DFT results

crystal	system	functional	remark	result
amorphous Al2O3 with 7.2 OH per nm²	adsorbed product of the step O-H* + AlMe3 → O-AlMe2* + CH4, coverage 0.90 per nm²	r²SCAN on r²SCAN+rVV10 geometries	one small patch, and a learned potential made the glass; the surface is metastable, as it has a lower form; the product may have lower forms	change in the vacuum energy level from the adsorbate-free to the adsorbate-covered surface -0.16 eV
low quartz (SiO₂)	defect pair of a carbon atom occupying a silicon lattice site and an oxygen monovacancy, net spin moment: 0 μB for charge -2, 1 μB for charge -3, metastable defect configuration for charge -2	HSE	it has rearranged away from the named sites; an unsure charge correction; one vibration describes it poorly; such values missed their lab check	S (q = -2, from the q = -3 geometry) 55; effective phonon frequency ħΩ for charge state -2 in the -2/-3 configuration coordinate diagram 43 meV; effective phonon frequency ħΩ for charge state -3 in the -2/-3 configuration coordinate diagram 20 meV